Computed values

crystal & symmetry & method & remark & result \\
\hline
Ni3RhLu2 & R-3m & PET-OMat-S (machine-learned potential) & - & elastic constant C44 49.31 GPa; ν_H 0.330; v_L (polycrystal) 4.226 km s⁻¹; v_t (polycrystal) 2.127 km s⁻¹; θ_D from elastic constants 286.1 K \\
CuTaGe & P63/mmc & PET-OMat-S (machine-learned potential) & - & elastic constant C44 82.57 GPa; ν_H 0.344; v_L (polycrystal) 4.427 km s⁻¹; v_t (polycrystal) 2.157 km s⁻¹; θ_D from elastic constants 292.7 K \\
Bi2GaIn & I-42d & PET-OMat-S (machine-learned potential) & - & elastic constant C44 20.30 GPa; ν_H 0.297; v_L (polycrystal) 2.786 km s⁻¹; v_t (polycrystal) 1.498 km s⁻¹; θ_D from elastic constants 149.4 K \\
ZnScMg2 & P4mm & PET-OMat-S (machine-learned potential) & - & elastic constant C44 48.34 GPa; ν_H 0.246; v_L (polycrystal) 5.261 km s⁻¹; v_t (polycrystal) 3.052 km s⁻¹; θ_D from elastic constants 367.0 K \\
IrRbSe2 & R-3m & PET-OMat-S+D3(BJ) (machine-learned potential) & - & elastic constant C44 32.08 GPa; ν_H 0.258; v_L (polycrystal) 3.704 km s⁻¹; v_t (polycrystal) 2.115 km s⁻¹; θ_D from elastic constants 243.8 K \\
MoV & Pm-3m & r²SCAN & - & elastic constant C44 39.67 GPa; ν_H 0.380; v_L (polycrystal) 6.149 km s⁻¹; v_t (polycrystal) 2.708 km s⁻¹; θ_D from elastic constants 374.8 K \\
Zn3Hg2S3Te2 & R3m & Stillinger-Weber (force field) & - & elastic constant C44 22.19 GPa; ν_H 0.354; v_L (polycrystal) 4.348 km s⁻¹; v_t (polycrystal) 2.065 km s⁻¹; θ_D from elastic constants 236.7 K \\
BiRbSe2 & R-3m & PET-OMat-S (machine-learned potential) & - & elastic constant C44 19.78 GPa; ν_H 0.256; v_L (polycrystal) 3.132 km s⁻¹; v_t (polycrystal) 1.793 km s⁻¹; θ_D from elastic constants 184.9 K \\
AlInZnS4 & I-4 & PET-OMat-S (machine-learned potential) & - & elastic constant C44 33.20 GPa; ν_H 0.252; v_L (polycrystal) 4.487 km s⁻¹; v_t (polycrystal) 2.583 km s⁻¹; θ_D from elastic constants 298.8 K \\
ScZrRuCo & F-43m & DFT-LDA & - & elastic constant C44 62.11 GPa; ν_H 0.328; v_L (polycrystal) 5.781 km s⁻¹; v_t (polycrystal) 2.927 km s⁻¹; θ_D from elastic constants 393.4 K \\
NiScAs & F-43m & GGA-PBEsol & - & elastic constant C44 77.89 GPa; ν_H 0.258; v_L (polycrystal) 6.071 km s⁻¹; v_t (polycrystal) 3.465 km s⁻¹; θ_D from elastic constants 455.7 K \\
PbSnSi6 & P-42m & GFN1-xTB (tight binding) & - & elastic constant C44 33.16 GPa; ν_H 0.326; v_L (polycrystal) 5.212 km s⁻¹; v_t (polycrystal) 2.650 km s⁻¹; θ_D from elastic constants 301.7 K \\
AgZr2Hf & P4/mmm & PET-OMat-S (machine-learned potential) & - & elastic constant C44 67.58 GPa; ν_H 0.320; v_L (polycrystal) 4.142 km s⁻¹; v_t (polycrystal) 2.131 km s⁻¹; θ_D from elastic constants 255.3 K \\
AlIn2ScN4 & I-4 & MACE-MPA-0 (machine-learned potential) & - & elastic constant C44 71.15 GPa; ν_H 0.317; v_L (polycrystal) 6.125 km s⁻¹; v_t (polycrystal) 3.171 km s⁻¹; θ_D from elastic constants 436.4 K \\
Al4SeS3Cl4 & P3m1 & rVV10 & - & elastic constant C44 5.10 GPa; highest Gamma-point phonon wavenumber of the calculated cell 550.3 cm⁻¹; ΔH_mix relative to AlSCl (P3m1) and AlSeCl (P3m1) 2.249 meV atom⁻¹; ν_H 0.286 \\
Nb2SbAu9 & P-3m1 & MACE-MPA-0 (machine-learned potential) & doubtful: it relaxed to a cell whose proportions differ from the given one's by over 8% & elastic constant C44 15.63 GPa; ν_H 0.442; v_L (polycrystal) 3.148 km s⁻¹; v_t (polycrystal) 1.017 km s⁻¹; θ_D from elastic constants 129.8 K \\
MgBa2Se2Cl2 & I4/mmm & PET-OMAD-S (machine-learned potential) & - & elastic constant C44 8.73 GPa; ν_H 0.314; v_L (polycrystal) 3.672 km s⁻¹; v_t (polycrystal) 1.911 km s⁻¹; θ_D from elastic constants 205.6 K \\
LaMgNO & P4/mmm & GGA-PBEsol & - & elastic constant C44 83.38 GPa; ν_H 0.263; v_L (polycrystal) 6.445 km s⁻¹; v_t (polycrystal) 3.657 km s⁻¹; θ_D from elastic constants 490.1 K \\
In3AuAs2Te2 & P-4m2 & GGA-PBEsol & - & elastic constant C44 25.62 GPa; ν_H 0.341; v_L (polycrystal) 3.460 km s⁻¹; v_t (polycrystal) 1.699 km s⁻¹; θ_D from elastic constants 182.0 K \\
In5NP4 & R3m & SevenNet-0 (machine-learned potential) & - & elastic constant C44 21.23 GPa; ν_H 0.323; Vickers hardness (empirical model) 3.767 GPa; v_L (polycrystal) 4.403 km s⁻¹; v_t (polycrystal) 2.253 km s⁻¹; θ_D from elastic constants 260.3 K \\
LiTaOsGe & F-43m & GGA-PBEsol & - & elastic constant C44 131.6 GPa; ν_H 0.309; v_L (polycrystal) 4.957 km s⁻¹; v_t (polycrystal) 2.604 km s⁻¹; θ_D from elastic constants 358.6 K \\
Bi2TiZr3As2 & P3m1 & PET-OMat-S (machine-learned potential) & - & elastic constant C44 81.22 GPa; ν_H 0.282; v_L (polycrystal) 4.450 km s⁻¹; v_t (polycrystal) 2.450 km s⁻¹; θ_D from elastic constants 287.6 K \\
Sn3Ag & P4/mmm & PET-OMat-S (machine-learned potential) & - & elastic constant C44 8.78 GPa; ν_H 0.397; v_L (polycrystal) 3.019 km s⁻¹; v_t (polycrystal) 1.248 km s⁻¹; θ_D from elastic constants 143.6 K \\
TlMgO6Br & P312 & MACE-MPA-0 (machine-learned potential) & - & elastic constant C44 33.39 GPa; ν_H 0.332; v_L (polycrystal) 5.171 km s⁻¹; v_t (polycrystal) 2.593 km s⁻¹; θ_D from elastic constants 376.3 K \\
Zn6S5Te & P3m1 & Stillinger-Weber (force field) & - & elastic constant C44 24.29 GPa; ν_H 0.354; v_L (polycrystal) 5.844 km s⁻¹; v_t (polycrystal) 2.775 km s⁻¹; θ_D from elastic constants 334.3 K \\
Al2In3Zr3 & P-62m & SevenNet-l3i5 (machine-learned potential) & doubtful: it relaxed to a cell whose proportions differ from the given one's by over 8% & elastic constant C44 48.50 GPa; ν_H 0.339; v_L (polycrystal) 4.499 km s⁻¹; v_t (polycrystal) 2.219 km s⁻¹; θ_D from elastic constants 268.5 K \\
Al3AgCu2 & P4/mmm & EAM (force field) & doubtful: it relaxed to a cell whose proportions differ from the given one's by over 8% & elastic constant C44 43.49 GPa; ν_H 0.355; v_L (polycrystal) 5.166 km s⁻¹; v_t (polycrystal) 2.447 km s⁻¹; θ_D from elastic constants 329.7 K \\
RhRu4MoNb2 & P4/mmm & MACE-MPA-0 (machine-learned potential) & - & elastic constant C44 85.99 GPa; ν_H 0.359; v_L (polycrystal) 5.640 km s⁻¹; v_t (polycrystal) 2.647 km s⁻¹; θ_D from elastic constants 356.9 K \\
Zn2MgAs2 & P-3m1 & GGA-PBEsol & - & elastic constant C44 24.03 GPa; ν_H 0.291; v_L (polycrystal) 4.554 km s⁻¹; v_t (polycrystal) 2.473 km s⁻¹; θ_D from elastic constants 309.3 K \\
Sr3SSe2 & P-3m1 & PET-MAD-S 1.6 (machine-learned potential) & - & elastic constant C44 38.37 GPa; ν_H 0.227; v_L (polycrystal) 4.601 km s⁻¹; v_t (polycrystal) 2.736 km s⁻¹; θ_D from elastic constants 291.1 K \\
Cd2Rh3Nb & P4/mmm & HSE & - & elastic constant C44 74.59 GPa; ν_H 0.326; v_L (polycrystal) 4.873 km s⁻¹; v_t (polycrystal) 2.474 km s⁻¹; θ_D from elastic constants 326.3 K \\
Cd4Zn2Se5Te & P3m1 & Stillinger-Weber (force field) & - & elastic constant C44 25.02 GPa; ν_H 0.287; v_L (polycrystal) 4.082 km s⁻¹; v_t (polycrystal) 2.232 km s⁻¹; θ_D from elastic constants 247.6 K \\